First-principles data

formula  space group  system  functional  remark  result  observed
MoWSe₂Te₂  P6̄m2  neutral Te-on-W antisite defect, supercell of 24 atoms  PBE0@PBE  -  calculated gap between filled and empty levels 0.789 eV  -
GeCrTe₃  -  neutral Te-on-Cr antisite defect in a sheet, vs. pure elements, 30 atoms/cell  r²SCAN  -  formation energy 2.29 eV  -
rhombohedral lithium metaniobate  R3c  -  GGA-PBEsol  doubtful  lattice constant c 13.82 Å  c = 13.863 Å
Ag₂ZrBaSb₄  P4mm  Sc on the Zr site, 1 out of 4  DFT-LDA  doubtful  substitution energy -0.41 eV  -
IrMn₃  P6₃/mmc  -  GGA-PBE  doubtful: the run may have ended in a false, metastable or unconverged electronic or spin state  lattice constant a 5.167 Å; lattice constant c 4.041 Å  -
Mg2H4MoWO10  P1  -  GGA-PBE  doubtful: it includes the strain energy of another functional's geometry  energy of mixing from MgH2MoO5 and MgH2WO5 in the P-1 structure 0.012 meV/atom  -
Zn₂MgO₃  I4̄m2  neutral vacancy on the O sublattice (next to 4 Zn), supercell of 30 atoms  GGA-PBEsol  -  mean outward shift of the defect site's first shell of neighbours -0.221 Å; largest shift of a host atom 0.221 Å  -
alpha-germanium(II) selenide  Pnma  neutral vacancy on the Se sublattice, supercell of 32 atoms, under selenium-rich conditions  rev-vdW-DF2  -  formation energy 2.12 eV  -
Sn₃GeS₅Se₃  -  2D form  revPBE  doubtful  electron affinity 5.23 eV  -
TiPtSe2Te2  -  sheet  rev-vdW-DF2  -  density of states within about 0.4 eV of the Fermi level 0.418 states/eV per atom  -
Ni3IrSi4  Pm  neutral Ir-on-Ni antisite (site 2 of 3), 32-atom cell  GGA-PBEsol  -  mean outward shift of the defect site's first shell of neighbours 0.039 Å; largest shift of a host atom 0.065 Å  -
BaPd2PAs  P4mm  -  MS2  -  density of states within about 0.4 eV of the Fermi level 0.335 states/eV per atom  -
lonsdaleite (carbon)  P6₃/mmc  (101̄1) surface plane, H-terminated 8.7 Å slab  GGA-PBE  -  distance between the film's outermost nuclei other than H 8.621 Å; shortest distance between two atoms other than H 1.529 Å  -
C11b tungsten silicide  -  (110) surface plane, 11.3 Å thick  WC  -  density of states within about 0.2 eV of the Fermi level 0.470 states/eV per atom  -
WMoSe₄  C2/m  2D form, 1 layer thick  GGA-PBE  -  electron affinity 3.67 eV  -
CoLaSi  P4/nmm  -  DFT-LDA  -  net magnetic moment 0.09 μB/atom  -